formula & space group & system & functional & remark & result \\
\hline
Si4CGe3 & Amm2 & S substituting for C, 1 in 4 & optB88-vdW & - & DOS within ~0.4 eV of EF 0.104 states/eV per atom \\
orthorhombic Fe6Co5Ni & #47 & Zn-on-Co substitution (site 3 of 3), 20% Zn & GGA-PBE & - & lattice parameter along the a axis 2.882 Å; cell parameter along the b axis 5.683 Å; unit-cell edge length c 8.591 Å; avg. dopant–NN distance (8 neighbors) 2.535 Å; volumetric strain based on volume per atom 1.780 % \\
orthorhombic AgAs2 & #58 & (001) slab, 9.1 Å film & GGA-PBE & - & calculated electronic band gap 0.00 eV \\
tetragonal BaCrO2 & #123 & In-on-Cr substitution, 1 in 8 & GGA-PBE & doubtful & energy of substitution 1.18 eV \\
monoclinic Ta3NbP4 & #5 & - & PET-OMat-S (machine-learned potential) & - & E_f -0.94 eV atom⁻¹ \\
tetragonal TaNiAl2 & #119 & (100) slab, 5.7 Å film & PW91 & doubtful: it includes the strain energy of another functional's geometry & specific surface energy 1.90 J m-2 \\
In6Ga4P6SbAs3 & Pm & - & PET-MAD-S 1.6 (machine-learned potential) & - & modulus of rigidity (Hill average) 32.26 GPa; E_VRH 82.57 GPa; highest Gamma-point phonon wavenumber of the calculated cell 353.6 cm-1; In3Ga2P3As2–In3Ga2P3Sb2 mixing energy (Cm endmembers as reference) -2.976 meV atom⁻¹ \\
orthorhombic hafnium silicon selenide & #59 & neutral Se on the Hf site, under -1% of biaxial strain in the (100) plane, 24-atom cell, from the pure elements & GGA-PBEsol & - & defect formation energy 4.19 eV \\
Pd3Au2Ag & Amm2 & - & GGA-PBEsol & - & calculated electronic band gap 0.00 eV \\
tetragonal CaNiZnP2 & #119 & - & GGA-PBE & - & DOS within ~0.4 eV of EF 0.416 states/eV per atom \\
orthorhombic TaNb3O8 & #65 & Cl-on-O substitution (site 2 of 3), 1 in 16 & GGA-PBE & - & lattice parameter along the a axis 6.820 Å; cell parameter along the b axis 7.239 Å; unit-cell edge length c 6.063 Å; avg. dopant–NN distance (3 neighbors) 2.518 Å; volumetric strain based on volume per atom 3.911 % \\
trigonal Hf3TaNb2N6 & #156 & S-on-N substitution (site 1 of 6), 16.7% S & r²SCAN & - & lattice parameter along the a axis 3.073 Å; unit-cell edge length c 17.51 Å; avg. dopant–NN distance (6 neighbors) 2.587 Å; volumetric strain based on volume per atom 7.535 % \\
In2GaAlSb4 & P-4m2 & neutral Ga-on-Sb antisite (next to 2 Ga and 2 In), 32-atom cell, from the pure elements & GGA-PBE & doubtful & defect formation energy 0.91 eV \\
B2 NiMn & Pm-3m & (110) surface, 10.3 Å film & MEAM (force field) & - & specific surface energy 1.41 J m-2 \\
monoclinic Ag2Nb2N3F3 & #5 & Co-on-Ag substitution (next to 3 F and 2 N), 25% Co & r2SCAN+rVV10 & - & calculated widest DOS gap near the Fermi level EF 0.638 eV; calculated occupied-unoccupied gap 0.638 eV \\
CuPt-ordered AlGaAs2 & R3m & - & GGA-PBEsol & - & volume 23.0 A^3/atom \\